Simulation summary

Calculations on Sc₈As₄S₃ (space group C2/m, #12) with MACE-MPA-0 (machine-learned potential) yield a formation enthalpy of -1.5 eV/atom. Calculations on the (001) surface of Pt2Pd5 (space group C2/m) (6.1 Å film) with r²SCAN+SOC (remark: doubtful: it includes the strain energy of another functional's geometry) yield a specific surface energy of 1.8 J m-2. Calculations on a rhodium-on-cadmium substitution in cinnabar-phase cadmium telluride (1/12 substitution) with r²SCAN+rVV10 (remark: doubtful) yield a cell spin magnetic moment of 1 μ_B and a maximum site-projected spin moment of 0.629 μ_B. With vdW-DF3-opt1, we obtain for TaW3Mo4 (space group Pmmm) an electronic density of states near the Fermi level (within about 0.4 eV) of 0.484 states/eV per atom. With r2SCAN, we obtain for a chlorine-on-sulfur substitution in Ti₇As₂S₂ (space group Imm2, #44) (1/6 substitution) an a-axis length of 3.353 Å, a cell length b of 12.97 Å, a unit cell dimension c of 7.762 Å, a doped-site bond distance d_avg, averaged over the 8 nearest neighbours of 2.560 Å and a volume change per atom of 0.215 %. With HSE06, we obtain for a neutral Pd-on-Au antisite in PdAuO2 (space group P63/mmc) (32-atom cell) an electronic density of states near the Fermi level (within about 0.4 eV) of 0.436 states/eV per atom. Calculations on a neutral chromium vacancy defect in full-Heusler CrCo₂Ge (32-atom host supercell, chemical potentials taken from the elemental phases) with PBEsol yield an E_f of 0.8 eV. With TM, we obtain for the (100) surface of TiNi3 (space group I4/mmm) (3.5 Å film) a computed E_gap of 0.0 eV. With B3PW91, we obtain for AlInO₂ (space group I4mm, #107) an enthalpy of mixing ΔH_mix from the I4/mmm end members InO and AlO of -27.67 meV/atom. With PBEsol+DMFT, we obtain for FePd₂Au (space group P4/mmm, #123) a computed E_gap of 0.0 eV. Calculations on MgHg3S3Se (space group R3m) with r²SCAN+rVV10 (remark: doubtful: it includes the strain energy of another functional's geometry) yield a formation enthalpy of -0.6 eV/atom. With LDA, we obtain for a 2D sheet of Fe₂Ga₂S₅ (space group P6₃/mmc, #194) (1-layer-thick film) (remark: not the ground state; doubtful: it includes the strain energy of another functional's geometry) a formation enthalpy of -0.5 eV/atom.